1. α-cristobalite SiO2(101) with 4.9 single silanols per nm², band of the Hf-O stretch of O bonded to Al and Hf (mixed with the Al-O stretch of O bonded to Al and Hf; one mode per cell) at the reacting site after the step Al-O-H* + HfCl4 → Al-O-HfCl3* + HCl (earlier: AlMe3 monomer binds at O-H and loses Me as CH4, then H2O replaces the grafted group's Me with OH, releasing CH4 (twice)), 1.6 nm² cell: r2SCAN+rVV10 (remark: not checked against measurements; the product may have lower forms) infrared intensity (per cell, field normal to the surface) 22 km/mol